First-principles data

polar orthorhombic (Pca21) Hf0.5Zr0.5O2 with La on 3.12% of the cation sites and H on 1.56% of the anion sites (stress-free, one quasi-random Zr16Hf15LaO63H cell, uniform polarization reversal with the polar and spacer layers swapping roles) was studied in PBEsol (remark: not checked against measurements; another path to the same state is lower), where its switching barrier E$_{b}$ equals 94.2 meV per formula unit.